Computed values

| formula | symmetry | case | functional | remark | result |
|---|---|---|---|---|---|
| Ti2HfCN2 | I4/mmm | - | GGA-PBEsol | - | DOS within ~0.2 eV of EF 0.375 states/eV per atom |
| PtIn2 | - | film, in (111) orientation,, roughly 15 Å in thickness, outermost In sites occupied by Sn | DFT-LDA | - | DOS within ~0.2 eV of EF 0.460 states/eV per atom |
| ZrNb2CN2 (001) | I4/mmm | 20.0 Å slab | GGA-PBEsol | - | DOS within ~0.2 eV of EF 0.347 states/eV per atom |
| CrB-type zirconium monosilicide | - | - | WC | - | DOS within ~0.2 eV of EF 0.275 states/eV per atom |
| C16 Zr2Fe | - | - | GGA-PBE | - | DOS within ~0.2 eV of EF 0.967 states/eV per atom |
| PdPtSbBi | P3m1 | (11-20) surface, 6.3 Å film | BLYP | - | DOS within ~0.2 eV of EF 0.519 states/eV per atom |
| Ni2MnGa (100) | I4/mmm | 3.7 Å slab | vdW-DF-C09 | - | DOS within ~0.2 eV of EF 0.588 states/eV per atom; spin polarization ratio near the Fermi energy -9.30 %; largest atomic spin magnetic moment 3.937 μ_B |
| ordered Zr0.25Ti0.75N (11-20) | R-3m | 4.6 Å slab | GGA-PBE | - | DOS within ~0.2 eV of EF 0.527 states/eV per atom |
| ZrTiSi4 | Amm2 | (010) surface, 3.6 Å film | optB88-vdW | - | DOS within ~0.2 eV of EF 1.016 states/eV per atom |
| PtSeTe (11-20) | P3m1 | 7.8 Å slab | r²SCAN | - | DOS within ~0.2 eV of EF 0.619 states/eV per atom |
| Au3AgIn | P3m1 | - | GGA-PBE | doubtful: the k-mesh, or the interpolation on it, may be too coarse | DOS within ~0.2 eV of EF 0.330 states/eV per atom |
| ordered Hf0.5Ti0.5Ge (010) | Amm2 | 7.6 Å slab | DFT-LDA | - | DOS within ~0.2 eV of EF 0.786 states/eV per atom |